crystal  system  method  remark  energy difference from the AbBcBbA BcCaCcB stacking [meV per unit cell]  van der Waals gap (distance between facing atomic planes) [angstrom]
a parallel bilayer of MoSi2N4 midway between AbBcBbA BcCaCcB and AbBcBbA CaAbAaC stacking  at -2% biaxial strain, sites lettered from the bottom, anions in capitals  optB86b-vdW  not checked against measurements  9.79  3.062